Within DFT-PBEsol, iron aluminum germanide (FeAlGe) (I4mm) is found to have a bulk modulus of 153 GPa.